Calculated properties

At the CCSD(T)//ωB97X-D3(BJ) level, the oxidative addition reaction Pt(CH2CHCH2)2 + NH3 → PtH(CH2CHCH2)2(NH2) in the gas phase (remark: the same calculation in ωB97M-V missed its lab check on transition metals' reaction enthalpies) shows a heat of reaction ΔH at 298 K of 117.1 kJ mol⁻¹.